{"formula": "Co2HgKCl8", "sg": "P-1", "xc": "r2SCAN+U+rVV10", "net magnetization [μB/atom]": 0.00}
{"formula": "BiTa7O19", "sg": "P-6c2", "xc": "r2SCAN shifted to the HSE06 gap+SOC", "long-wavelength index of refraction": 2.25, "ion-clamped dielectric constant": 5.05, "real refractive index (589 nm)": 2.32, "optical birefringence (λ → ∞)": 0.047, "589 nm birefringence": 0.054, "Abbe's number": 22}
{"formula": "ScTaRu2", "sg": "P4/mmm", "xc": "r2SCAN", "formation energy from the elements [eV per atom]": -0.66}
{"formula": "PdCs3Cl7", "sg": "P4/mbm", "xc": "r2SCAN+rVV10", "distance between the nearest palladium and chlorine atoms [angstrom]": 2.32, "distance between the nearest cesium and chlorine atoms [angstrom]": 3.40}
{"formula": "C30H24Mo4N6Ni2O14", "sg": "P-1", "xc": "r2SCAN+rVV10", "theoretical direct gap Eg^dir [eV]": 1.96}
{"formula": "BiCa2F2", "sg": "I4/mmm", "xc": "r2SCAN", "main component Vzz of the EFG tensor at Ca [×10²¹ V/m²]": 0.00, "main component Vzz of the EFG tensor at Bi [×10²¹ V/m²]": -74.9, "η of the EFG at Bi": 0.00, "absolute value of the nuclear quadrupole coupling constant of bismuth [MHz]": 765, "highest NQR transition frequency for Bi [MHz]": 127, "main component Vzz of the EFG tensor at F [×10²¹ V/m²]": 0.98}
{"formula": "RhCuGeS4", "sg": "Imma", "xc": "r2SCAN", "copper 3d occupation number per atom": 9.7, "mean energy of the filled copper 3d states measured from the valence band edge [eV]": -1.98, "rhodium 4d occupation number per atom": 7.8, "mean energy of the filled rhodium 4d states measured from the valence band edge [eV]": -2.90, "germanium 4s occupation number per atom": 1.3, "mean energy of the filled germanium 4s states measured from the valence band edge [eV]": -9.28}
{"formula": "TiVGaC", "sg": "P-6m2", "xc": "r2SCAN", "volume [Å^3/atom]": 12.6}
{"formula": "PbCa2I6", "sg": "R-3m", "xc": "r2SCAN+rVV10", "electron effective mass mn* (density of states) [m_e]": 0.64, "conduction band effective density of states Nc at 300 K [cm⁻³]": 1.3e+19, "energy difference between the first and second conduction bands [eV]": 0.70, "mh [m_e]": 2.8, "valence-band density-of-states effective mass [m_e]": 5.6, "effective density of states in the valence band at 300 K [cm⁻³]": 3.3e+20}
{"formula": "C14H18O3", "sg": "P1", "xc": "HSE06", "theoretical direct gap Eg^dir [eV]": 5.38, "theoretical band gap with SOC [eV]": 5.38}
{"formula": "MoCuO4-III", "sg": "P-1", "xc": "HSE06", "theoretical energy band gap [eV]": 3.22}
{"formula": "Y8PtTe4Se3", "sg": "R-3m", "xc": "r2SCAN+rVV10", "average QTAIM charge of Y [e]": 1.71, "average QTAIM charge of Pt [e]": -2.87, "average QTAIM charge of Te [e]": -1.47, "average QTAIM charge of Se [e]": -1.63}